Q: What does r²SCAN+D4 give for Sr2Zn7In (space group P-4m2)?
A: The electronic density of states near the Fermi level (within about 0.4 eV) is 0.444 states/eV per atom.

Task: estimate the DFT-LDA result for Cl_{B} in AlB2-type vanadium diboride (space group P6/mmm) (1 out of 16).
Answer: electronic density of states near the Fermi level (within about 0.4 eV) 0.468 states/eV per atom